Simulation summary

According to r²SCAN+D3, CuNCl (P-3m1) has a theoretical excess of a free layer's least direct gap over its band gap of 0.56 eV, a depth of a free layer's highest filled level below the vacuum's of 6.51 eV, a step in the vacuum level across a free layer of 0.00 eV, a theoretical excess of a free layer's band gap over the crystal's of 0.05 eV and a net moment of a free layer of 0 μB per nm².

According to r²SCAN+rVV10, yttrium(III) hydroxide (Y(OH)3) (P2_1, no. 4) has a formation energy of -2.1 eV per atom. When Y(OH)3 (P63/m) is measured, the formation enthalpy is -337.6 kcal/mol (298 K).

At the r2SCAN level, the Ca-Mg-Au compound CaMgAu2 (Fm-3m, no. 225) shows a bulk modulus of 68 GPa.

At the r2SCAN level, Cs4PtCN2 (C2/m, no. 12) shows a volume of 35 Å³ per atom.

At the r2SCAN level, the Tm-Pt-Ag compound TmPt3Ag2 (R3m, no. 160) (remark: 4f moments left out) shows a magnetic moment of 0.0 μB per atom.

At the PBE level, BAsO3 (R3, no. 146) shows a density of 2.83 g/cm³, an energy above competing phases of 50 meV/atom and a cohesive energy of 5.45 eV/atom.

According to PBE, the Sr-Hg-Pb compound SrHgPb (P6_3mc, no. 186) has a volume of 32 Å³ per atom.

At the r²SCAN+rVV10 level, RbInS2 (I-42d) shows a magnetic moment of 0.0 μB per atom.